Task: estimate the r2SCAN meta-GGA result for the point defect F_{O} in ferroelectric orthorhombic hafnium dioxide (on the O site with 3 Hf neighbours at a mean 2.10 Å, net spin 1 μB at charge 0 and 0 μB at charge -1, in a metastable form at charge 0) (remark: one charge is never the lowest (negative U); such values missed their lab check).
Answer: lattice relaxation energy in charge state 0, starting from the relaxed structure of charge state -1 1.27 eV, Huang-Rhys parameter for charge state 0, from the relaxed geometry of charge state -1 57, effective vibrational quantum ħΩ at charge 0 along the generalized coordinate Q between charge states 0 and -1 18 meV, effective vibrational quantum ħΩ at charge -1 along the generalized coordinate Q between charge states 0 and -1 20 meV and luminescence band width at 0 K for capture of a hole by the defect with charge -1 0.47 eV

Q: What does DD-r2SCAN give for Hg on Ga's site in wurtzite GaN (P63mc) (net spin 1 μB at charge 0 and 0 μB at charge -1) (remark: such values missed their lab check)?
A: The lattice relaxation energy in charge state 0, starting from the relaxed structure of charge state -1 is 0.40 eV, the Huang-Rhys parameter for charge state 0, from the relaxed geometry of charge state -1 is 13, the effective vibrational quantum ħΩ at charge 0 along the generalized coordinate Q between charge states 0 and -1 is 23 meV, the lattice relaxation energy in charge state -1, starting from the relaxed structure of charge state 0 is 0.49 eV, the Huang-Rhys parameter for charge state -1, from the relaxed geometry of charge state 0 is 15 and the effective vibrational quantum ħΩ at charge -1 along the generalized coordinate Q between charge states 0 and -1 is 27 meV.

Task: estimate the DD-r2SCAN result for Ag on Si's site in β-Si3N4 (P63/m) (net spin 3 μB at charge 0 and 2 μB at charge -1) (remark: such values missed their lab check).
Answer: lattice relaxation energy in charge state 0, starting from the relaxed structure of charge state -1 0.63 eV, Huang-Rhys parameter for charge state 0, from the relaxed geometry of charge state -1 8.4, effective vibrational quantum ħΩ at charge 0 along the generalized coordinate Q between charge states 0 and -1 62 meV, lattice relaxation energy in charge state -1, starting from the relaxed structure of charge state 0 0.73 eV, Huang-Rhys parameter for charge state -1, from the relaxed geometry of charge state 0 9.0 and effective vibrational quantum ħΩ at charge -1 along the generalized coordinate Q between charge states 0 and -1 70 meV

Task: estimate the HISS result for Os on Si's site in alpha-quartz SiO2 (P3221) (net spin 0 μB at charge 0 and 1 μB at charge -1, in a metastable form at charge -1) (remark: the spin is unsure; a lower electronic state was found; such values missed their lab check).
Answer: lattice relaxation energy in charge state 0, starting from the relaxed structure of charge state -1 2.00 eV, Huang-Rhys parameter for charge state 0, from the relaxed geometry of charge state -1 89, effective vibrational quantum ħΩ at charge 0 along the generalized coordinate Q between charge states 0 and -1 19 meV, lattice relaxation energy in charge state -1, starting from the relaxed structure of charge state 0 1.73 eV, Huang-Rhys parameter for charge state -1, from the relaxed geometry of charge state 0 58 and effective vibrational quantum ħΩ at charge -1 along the generalized coordinate Q between charge states 0 and -1 25 meV

Q: What does HSE06 hybrid DFT give for Sb on Si's site next to interstitial Cl in diamond cubic Si (Fd-3m) (net spin 0 μB at charge +2 and 1 μB at charge +1) (remark: one charge is never the lowest (negative U); the pair isn't bound at some charges; from an extrapolated curve; such values missed their lab check)?
A: The lattice relaxation energy in charge state +1, starting from the relaxed structure of charge state +2 is 0.14 eV and the Huang-Rhys parameter for charge state +1, from the relaxed geometry of charge state +2 is 8.5.